DFT results

With PET-MAD-S 1.6 (machine-learned potential), we obtain for BSi₃Y₅ (space group P6₃/mcm) a lowest optical phonon frequency at Γ (imaginary shown as negative) of -33.57 cm⁻¹. With DFT (r2SCAN), we obtain for tetragonal zirconia a lowest optical phonon frequency at Γ (imaginary shown as negative) of 105.1 cm⁻¹. With PET-OMat-S (machine-learned potential), we obtain for a 2D sheet of Sb₂SeTe₂ (in-plane strain: +1.5%, biaxial) a lowest optical phonon frequency at Γ (imaginary shown as negative) of 46.27 cm⁻¹. Calculations on ordered W₀.₅Mo₀.₅O₃ (space group P4cc) (under biaxial strain of -1.5% in the (100) plane) with DFT (r2SCAN) yield a lowest optical phonon frequency at Γ (imaginary shown as negative) of -192.7 cm⁻¹.